First-principles data

[r2SCAN+rVV10] MgCdZnSe3 [P1]: energy of formation = -0.99 eV per atom
[SG4] Li₂ZnBr₄ (lithium zinc bromide) [P4̄2m, #111]: static permittivity = 5.3